First-principles data

According to r2SCAN on HSE06 geometries, the complex formed by Cu in an interstitial position and an Al substitutional on Hf in monoclinic hafnium dioxide (P21/c, no. 14) (charge +3, spin 1/2, about C1 symmetry, nucleus: O with 3 Hf at 2.05 to 2.14 Å, 2.53 Å from the atom with the most spin) (remark: in a test radical the isotropic part was over 25% off the all-electron value) has a Fermi contact hyperfine coupling a_iso of ¹⁷O of -25.5 MHz and an anisotropic ¹⁷O hyperfine coupling constant b (A∥ = a + 2b) of -23.6 MHz.